First-principles data

compound  space group  functional  remark  TO phonon at Γ [cm⁻¹]  experimental value
cubic spinel zinc gallate  -  HSE06+D3  the highest polar mode's  577  -
tetragonal silver gallium sulfide  -  PBEsol  the highest polar mode's  351  -
anatase titanium dioxide  I4_1/amd, #141  RPBE  the highest polar mode's  377  -
NaCl-type lithium bromide  -  LDA  -  196  zone-centre TO phonon 170.9 cm⁻¹ (300 K)